DFT results

r²SCAN+rVV10//rev-vdW-DF2 predicts that the bond scission of adsorbed SiCl₂CH₃ that gives SiClCH₃* and Cl* on nickel (111) (remark: the same calculation in rev-vdW-DF2 missed its lab check) has an activation barrier relative to the adsorbed reactant of 0.12 eV.

r²SCAN+rVV10//rev-vdW-DF2 predicts that the reaction SiClF3* → SiF3* + Cl* on Mo/Si-terminated tetragonal MoSi2(110) (remark: the same calculation in rev-vdW-DF2 missed its lab check) has an activation barrier relative to the adsorbed reactant of 0.45 eV and a transition-state energy referenced to the vapor-phase reactant of -0.09 eV.

rev-vdW-DF2 predicts that C₂H₄* → 2 CH₂* on Ir(111) (remark: this method missed its lab check) has an activation barrier relative to the adsorbed reactant of 1.45 eV and a transition-state energy referenced to the vapor-phase reactant of 0.07 eV.

RPBE//rev-vdW-DF2 predicts that the surface reaction CH₃OH_ads → CH₂OH_ads + H_ads on Rh(111) with 6.0 × 10¹⁴ cm⁻² of preadsorbed CO (A = 1.01 nm²) has an activation barrier relative to the adsorbed reactant of 0.90 eV, a reverse barrier height, E_b,rev, from products at infinite separation on the surface of 0.65 eV and a coverage-induced shift of the transition-state energy from its clean-surface value, both relative to the gas phase of -0.21 eV.

RPBE//rev-vdW-DF2 gives the splitting of CHCCH* into CHC* and CH* on the TaSi₂(10-12) surface with silicon as the outermost layer (remark: the surface itself rearranges) an activation barrier relative to the adsorbed reactant of 1.22 eV.

optB88-vdW//rev-vdW-DF2 gives iodine loss from adsorbed SiI₂CH₂CHCH₂ (SiI₂CH₂CHCH₂* → SiICH₂CHCH₂* + I*) on the Ni/Si-terminated NiSi(010) slab with bulk axes b < a < c (remark: the same calculation in rev-vdW-DF2 missed its lab check) an activation barrier relative to the adsorbed reactant of 0.23 eV.

rev-vdW-DF2 predicts that the reaction Ru(C2H5)Cp(CO)2* → RuCp(CO)2* + C2H5* on Ru(10-11) (remark: this method missed its lab check; further bonds break past the saddle) has an activation barrier relative to the adsorbed reactant of 0.69 eV and a transition-state energy referenced to the vapor-phase reactant of -2.67 eV.

optB88-vdW//rev-vdW-DF2 gives the dissociation of adsorbed Si₃H₈ into adsorbed SiH₃SiH₂ and SiH₃ on Si-terminated ZrSi₂(021) (lattice parameters c < a < b) (remark: the same calculation in rev-vdW-DF2 missed its lab check; a pose with a barely broken bond is lower; the saddle is mainly another motion than the bond's breaking) an activation barrier relative to the adsorbed reactant of 0.20 eV.

rev-vdW-DF2 gives the surface reaction BO_ad → B_ad + O_ad on the Al termination of γ-TiAl(110) (remark: this method missed its lab check) an activation barrier relative to the adsorbed reactant of 0.93 eV.

RPBE//rev-vdW-DF2 predicts that the reaction C2H2* → CHC* + H* on Mo(110) precovered with 10.7 O per nm² (1.12 nm² cell) (remark: the layer has a lower arrangement that the search missed; the layer rearranges into a higher form than its reference, and a lower one may exist) has an activation barrier relative to the adsorbed reactant of 1.62 eV and a coverage-induced shift of the transition-state energy from its clean-surface value, both relative to the gas phase of 1.27 eV.

rev-vdW-DF2 predicts that N₂H₄* → NH₂NH* + H* on the N-terminated ε-TaN(10-11) surface (remark: this method missed its lab check) has an activation barrier relative to the adsorbed reactant of 0.51 eV and a transition-state energy referenced to the vapor-phase reactant of -1.52 eV.

rev-vdW-DF2 gives the loss of Cl from Al(N(CH₃)₂)3Cl* to form Al(N(CH₃)₂)3* + Cl* on the Al₃Sc(111) facet with a mixed aluminum–scandium top layer (remark: this method missed its lab check) an activation barrier relative to the adsorbed reactant of 0.67 eV.

rev-vdW-DF2 predicts that the reaction Si2Cl6* → 2 SiCl3* on Si-terminated C49-TiSi2(021) (axes a < c < b) (remark: this method missed its lab check; only an estimate, as no saddle converged; further bonds break past the saddle) has an activation barrier relative to the adsorbed reactant of 0.74 eV and a transition-state energy referenced to the vapor-phase reactant of 0.26 eV.

r²SCAN+rVV10//rev-vdW-DF2 predicts that *Hf(NH₃)Cl₄ → *Hf(NH₂)Cl₄ + *H on the Hf/N-terminated HfN(100) facet (remark: the same calculation in rev-vdW-DF2 missed its lab check; the program warned about an electronic state; a much lower path may exist) has an activation barrier relative to the adsorbed reactant of 1.73 eV.

RPBE//rev-vdW-DF2 gives the reaction TiCl4* → TiCl3* + Cl* on Si-terminated TiSi(210) (axes b < c < a) an activation barrier relative to the adsorbed reactant of 0.31 eV and a transition-state energy referenced to the vapor-phase reactant of -0.48 eV.

r²SCAN+rVV10//rev-vdW-DF2 predicts that the reaction SiC* → C* + Si* on Si-terminated MnP-type RhSi(011) (axes b < a < c) (remark: the same calculation in rev-vdW-DF2 missed its lab check; the surface itself rearranges) has an activation barrier relative to the adsorbed reactant of 0.37 eV.